DFT results

According to PBEsol on HSE06 geometries, the fluorine–hydrogen complex (F_O–Hᵢ) in zircon-type HfSiO₄ (charge -1, spin 1/2, about C1 symmetry, nucleus: Hf with 7 O at 2.16 to 2.34 Å and 1 F at 2.26 Å, with the most spin) (remark: hardly checked against measurements for such a metal; this charge is never the stable one; the orbital term is left out, and may be large; the isotropic part lacks core polarization) has an A_iso(¹⁷⁷Hf) of 4.24 MHz and a dipolar ¹⁷⁷Hf hyperfine coupling constant T (A∥ = a_iso + 2T) of -11.2 MHz.
According to rev-vdW-DF2, a 5-atom Rh cluster on α-cristobalite SiO2(101) with 2.4 OSiMe3 and 2.4 OH per nm² (unreacted with the surface) (remark: the same calculation in r2SCAN+rVV10 missed its lab check; may include a change of the surface itself; an atom lies within the surface; rests on an intact structure that is metastable against reacting with the surface; the flat form isn't level) has an energy of the heaped or upright form relative to the flat-lying form of -1.32 eV.
At the PBEsol level, H diffusion along the Σ5 (001) twist GB in fcc Rh (remark: the same calculation in r2SCAN missed its lab check) shows a segregation energy relative to the most stable site in bulk Rh (negative = favourable) of -0.22 eV.
According to ωB97M-V//r2SCAN+rVV10, the etch step Br2(g) → Br (on 1 Hf and 1 O) + Br (on 1 Hf) (Br2 breaking its Br-Br bond) on bare amorphous HfO₂ surface (1.19 nm² cell) (remark: not checked against measurements; one patch of a glass that a learned potential made) has a ΔE from the separated reactants to the product of -1.19 eV and a reaction energy ΔE for the same dissociation step (most stable product found relative to the isolated reactants, possibly bonded differently than in the equation) of -1.67 eV.